According to r²SCAN, tetragonal HgMgTe₂ (P4/mmm) has a density of states N(E) averaged over approximately EF ± 0.4 eV of 0.317 states/eV per atom.